First-principles data

- AgZn2GaO4 (100) surface (I-42m), slab thickness = 9.6 Å: DFT (PBEsol) conduction band minimum below the vacuum level 6.18 eV
- rock-salt tantalum monocarbide (Fm-3m), Mg_Ta center, 1 out of 16: r2SCAN+SOC (remark: doubtful) DOS near EF (about ±0.4 eV) 0.316 states/eV per atom
- Cs2AgGaCl6 (110) surface (Fm-3m), slab thickness = 10.8 Å: PET-MAD-S 1.6 (machine-learned potential) E_surf 0.22 J m-2
- BeCd3S2Te2 (R3m): HSE12 computed minimum direct band gap 1.264 eV, directional harmonic mean hole mass ⟨1/mh*⟩⁻¹ 0.337 m₀